We ran rSCAN on CaMnIrO$_{4}$ in P2/m (remark: doubtful: it includes the strain energy of another functional's geometry) and found that its formation enthalpy is -1.91 eV/atom. We ran HSE12+SOC on the HfZrMoZn(110) surface in P4mm (7.1 Å film) and found that its calculated bandgap is 0.00 eV.